Simulation summary

NiAuPb2 (space group No. 164), biaxially strained by -3.6% in the (10-10) plane / vdW-DF2 / theoretical E_gap: 0.00 eV
Sr3CaMg2 (space group No. 123), using the Ba3CaMg2 cell parameters / DFT (PBEsol) / resistivity ρ at 300 K: 30.8 μΩ·cm
BeCd2ZnTe4 (space group No. 82) / r2SCAN meta-GGA / theoretical E_gap: 1.88 eV
Lu2Sn2O7 (space group C2/m) / PBEsol+D3(BJ) / volume per atom: 15.2 Å³ per atom